First-principles data

## Hg4SeS3 in No. 215
Stillinger-Weber (force field) results
mean atomic volume: 25.8 A^3/atom

## HfSnGeSiO8 in No. 5
MACE-MPA-0 (machine-learned potential) results
mean atomic volume: 19.3 A^3/atom

## InGaAl2P2N2 in No. 6
MACE-MPA-0 (machine-learned potential) results
mean atomic volume: 16.2 A^3/atom

## Sn3Si in Fmm2
GFN1-xTB (tight binding) results
mean atomic volume: 32.1 A^3/atom